r²SCAN gives CdRb2Cl2Br2(100) surface (No. 139) (10.4 Å thick) a calculated lowest direct band-gap energy E_dir of 3.608 eV.